Crystal; Space group; Case; Method; Remark; Bader charge of the Rh atom (defect charge -1) [e]; Bader charge of the Rh atom (defect charge -2) [e]
zincblende gallium phosphide; F-43m; Rh dopant on a Ga site; r2SCAN meta-GGA; this charge state isn't settled; -0.09; -0.12